DFT results

Formula	Symmetry	Theory	Result
shandite-type Pd3Pb2Se2	-	r²SCAN	ħω_p 2.08 eV; root mean square (RMS) electron velocity on the Fermi surface 2.96 ×10⁵ m/s; ρ0 × λ 41.9 ×10⁻¹⁶ Ω m²; smallest principal plasma frequency 2.05 eV; largest intraband plasma frequency 2.16 eV; product of resistivity and electron mean free path along the most favourable axis 36.7 ×10⁻¹⁶ Ω m²
hexagonal Y3Mg3PdAg2	P-62m	r²SCAN	C_abs/V of a small sphere in water (400–700 nm) 29 μm²/μm³; C_abs/V of a small sphere in water (700–1350 nm) 5.9 μm²/μm³
rhombohedral RbGdS2	R-3m	r2SCAN+rVV10	electron band mass 0.63 m_e
monoclinic Zr2NbTe6	C2/m	r2SCAN+rVV10	calculated band gap with SOC 0.00 eV
hexagonal LaNpBr6	P-6	r2SCAN+U	E above hull 1 meV/atom; calculated density 5.67 g/cm3
Sc5Au2In4	Pbam	r²SCAN	ħω_p 2.73 eV; root mean square (RMS) electron velocity on the Fermi surface 3.36 ×10⁵ m/s; ρ0 × λ 26.0 ×10⁻¹⁶ Ω m²; smallest principal plasma frequency 1.39 eV; largest intraband plasma frequency 3.82 eV; product of resistivity and electron mean free path along the most favourable axis 15.6 ×10⁻¹⁶ Ω m²
monoclinic TlPrP2S7	P2_1/c	r2SCAN+rVV10	effective mass mn* for electrons 5° away from [101] 1.4 m_e; electron effective mass along b 3.4 m_e; effective mass mn* for electrons 8° away from [10−1] 5.0 m_e
monoclinic Zr6Ga3C2N	C2/m	r²SCAN	K0 139 GPa
hexagonal EuCdSn	P6_3mc	r²SCAN	average Eu Bader charge 1.24 e; average Cd Bader charge -0.29 e; average Sn Bader charge -0.95 e
Cs3YAc2S6	C2/m	r2SCAN+rVV10	5p orbital population per Cs atom (occupied states) 5.9; mean energy of the filled cesium 5p states measured from the valence band edge -7.58 eV; 4d orbital population per Y atom (occupied states) 1.7; 6d orbital population per Ac atom (occupied states) 1.7; 5f orbital population per Ac atom (occupied states) 0.5; mean energy of the filled actinium 5f states measured from the valence band edge -2.01 eV
monoclinic Cu2AuBr8	C2/m	r2SCAN+U+rVV10	absolute local spin moment on Cu including SOC 0.26 μ_B; total spin magnetic moment with spin-orbit coupling 0.98 μB per formula unit
triclinic Li2Ba2Pb7(P4O13)2(P2O7)2	P-1	r²SCAN	formation energy from the elements -2.35 eV/atom
trigonal Ba2Pd4AlSn	P-3m1	r²SCAN	unscreened Drude plasma energy 4.80 eV; lowest unscreened intraband plasma energy over electric-field directions 1.08 eV; energy of the lowest-lying plasmon 9.37 eV; localised surface plasmon Q factor (−ε1/ε2) for 633 nm light 0.25; solar-weighted absorptance of an optically thick sample 39 %; luminous transmittance of a 10 nm thick film 47 %
monoclinic C4H6O3	P2_1/c	HSE06	calculated minimum direct band gap 6.36 eV; calculated band gap with SOC 6.28 eV
hexagonal LaMgAl11O19	P6_3mc	r²SCAN	K0 207 GPa
monoclinic Sc2Zn3Al3	Pm	r²SCAN	Sc 3d PDOS at EF (states/eV/Sc atom) 0.74; Zn 3d PDOS at EF (states/eV/Zn atom) 0.017; Al 3p PDOS at EF (states/eV/Al atom) 0.34
Na2MgHfO4	P2/m	r²SCAN	VB1–VB2 splitting 0.02 eV
tetragonal Ag2GeP2	I-42d	r²SCAN	DOS-weighted average of E − EF over occupied P 3p states -3.90 eV
La2Zn3In5	Ibam	r²SCAN	ħω_p 3.70 eV; root mean square (RMS) electron velocity on the Fermi surface 6.68 ×10⁵ m/s; ρ0 × λ 26.0 ×10⁻¹⁶ Ω m²; smallest principal plasma frequency 2.81 eV; largest intraband plasma frequency 4.09 eV; product of resistivity and electron mean free path along the most favourable axis 22.8 ×10⁻¹⁶ Ω m²
triclinic C20H22N4O6S2	P-1	r2SCAN+rVV10	K0 15 GPa
orthorhombic KPbCl3	Cmcm	r2SCAN+rVV10	average Bader volume per K atom 21.1 Å³; average Bader volume per Pb atom 24.0 Å³; average Bader volume per Cl atom 34.2 Å³
Ba2UTaS6	R-3m	r2SCAN+rVV10	shortest Ta–S bond length 2.42 Å; shortest U–S bond length 2.58 Å; shortest Ba–S bond length 3.36 Å
tetragonal TaCu4Zn5	P4/mmm	r²SCAN	ħω_p 6.48 eV; root mean square (RMS) electron velocity on the Fermi surface 8.99 ×10⁵ m/s; ρ0 × λ 11.0 ×10⁻¹⁶ Ω m²; smallest principal plasma frequency 4.71 eV; largest intraband plasma frequency 7.21 eV; product of resistivity and electron mean free path along the most favourable axis 8.96 ×10⁻¹⁶ Ω m²
rhombohedral Ca2Pt3Ga	R-3m	r²SCAN	ħω_p 4.18 eV; root mean square (RMS) electron velocity on the Fermi surface 5.76 ×10⁵ m/s; ρ0 × λ 17.0 ×10⁻¹⁶ Ω m²; smallest principal plasma frequency 4.05 eV; largest intraband plasma frequency 4.42 eV; product of resistivity and electron mean free path along the most favourable axis 15.0 ×10⁻¹⁶ Ω m²
monoclinic Sr2CuF8	C2/m	r²SCAN	3d orbital population per Cu atom (occupied states) 8.7; DOS-weighted average of E − EF over occupied Cu 3d states -3.34 eV; 2p orbital population per F atom (occupied states) 5.6; DOS-weighted average of E − EF over occupied F 2p states -2.12 eV
trigonal ZrTi3C2	P-3m1	r²SCAN	average Bader volume per Zr atom 18.1 Å³; average Bader volume per Ti atom 13.5 Å³; average Bader volume per C atom 13.9 Å³
orthorhombic Ca2Pt3Si5	Ibam	r²SCAN	imaginary dielectric function ε2 (interband only) at 3 eV 11; imaginary dielectric function ε2 (interband only) at 5 eV 8.2
MnRu	Pm-3m	r²SCAN	ħω_p 6.29 eV; root mean square (RMS) electron velocity on the Fermi surface 6.48 ×10⁵ m/s; ρ0 × λ 8.38 ×10⁻¹⁶ Ω m²; spin polarization of the current 57 %
orthorhombic Mg3IrPd2	Cmmm	r²SCAN	Ir 5d PDOS at EF (states/eV/Ir atom) 0.27; Pd 4d PDOS at EF (states/eV/Pd atom) 0.095
rhombohedral AgAuF2	R-3m	r²SCAN	C_abs/V of a small sphere in water (400–700 nm) 1.8 μm²/μm³; C_abs/V of a small sphere in water (700–1350 nm) 0.46 μm²/μm³
cubic ScIrPdGa	F-43m	r²SCAN	4s orbital population per Ga atom (occupied states) 1.2; DOS-weighted average of E − EF over occupied Ga 4s states -7.42 eV; 4p orbital population per Ga atom (occupied states) 2.4; DOS-weighted average of E − EF over occupied Ga 4p states -3.88 eV
PdZr6N4	Cmcm	r²SCAN	Pd 4d PDOS at EF (states/eV/Pd atom) 0.23; Zr 4d PDOS at EF (states/eV/Zr atom) 0.51; N 2p PDOS at EF (states/eV/N atom) 0.091